Computed values

- Sr3Co2NbO9 [C2, monoclinic]: HSE clamped-ion dielectric permittivity ε(∞) 8.26, refractive index 2.87, optical birefringence 1.149, below-gap reflectance 0.234, electronic polarisability 30.7 Å³ per formula unit
- ferroelectric CsH2PO4: HSE clamped-ion dielectric permittivity ε(∞) 2.27, refractive index 1.51, optical birefringence 0.025, below-gap reflectance 0.041, electronic polarisability 8.33 Å³ per formula unit; vs experiment: CsH2PO4 (P21/m): refractive index 1.508 (at 589 nm, least principal value, optical microscopy)
- RbCrV2O7 [P2/c]: HSE clamped-ion dielectric permittivity ε(∞) 4.11, refractive index 2.03, optical birefringence 0.273, below-gap reflectance 0.115, electronic polarisability 16.8 Å³ per formula unit
- Ca5FeSi6O18 [P-1, triclinic]: r2SCAN+U and HSE06 clamped-ion dielectric permittivity ε(∞) 2.69, ε_ion 4.63, refractive index 1.64, optical birefringence 0.016, below-gap reflectance 0.059, electronic polarisability 33.2 Å³ per formula unit